Calculated properties

Q: What does QSGW give for Sr2Si5N8 (space group Pmn2_1, #31) (at the r²SCAN equilibrium geometry)?
A: The computed least direct gap is 6.08 eV.
Experimentally, it has an optical gap of 4.4 eV (approximate, reflection spectrum).

Q: What does HISS give for orpiment (As2S3) (space group P2_1/c, #14) (using the r2SCAN-rVV10 relaxed structure)?
A: The computed least direct gap is 3.31 eV.
In the lab, As2S3 (phase not stated) shows a smallest direct gap of 2.9 eV (single crystal, 10 K, strong direct-transition edge, optical absorption).

Q: What does QSGW give for AgPdI3O9 (space group P-1, #2) (at the r²SCAN equilibrium geometry)?
A: The computed least direct gap is 4.75 eV.

Q: What does QSGW give for Na2Te (space group Fm-3m) (on the r2SCAN+rVV10 structure)?
A: The computed least direct gap is 4.69 eV.